Calculated properties

When Mn<sub>3</sub>Co<sub>5</sub> in Pmm2 is calculated with DFT (LDA), the net magnetic moment is 0.44 μB per atom.